{"compound": "gaseous Sn(SH)3", "system": "name: tris(sulfanyl)tin", "method": "ωB97M-V//ωB97X-D3(BJ)", "remark": "not checked against measurements", "vertical IE [eV]": 8.09, "adiabatic ionisation energy [eV]": 7.19, "vertical electron affinity [eV]": 2.38, "AEA [eV]": 3.14, "anion VDE [eV]": 3.66}
{"compound": "MoSi2", "space_group": "I4/mmm, no. 139", "system": "interstitial Ta diffusion", "method": "RPBE on r2SCAN geometries", "remark": "not checked against measurements; may not be converged with the cell's size", "transition-state solution energy of Ta, highest saddle, vs. elemental bulk Ta [eV]": 8.59}